First-principles data

| formula | case | theory | remark | b(⁶¹Ni) (A∥ = a_iso + 2b) [MHz] |
|---|---|---|---|---|
| sapphire (Al₂O₃) | interstitial nickel atom (Niᵢ), charge +1, spin 1/2, about Ci symmetry, nucleus: Ni with 6 O at 2.01 to 2.13 Å and 2 Al at 2.18 Å, part of the defect and with the most spin | DFT-HSE06 | transition-metal guests' couplings missed their lab check; the orbital term is left out, and may be large | 91.8 |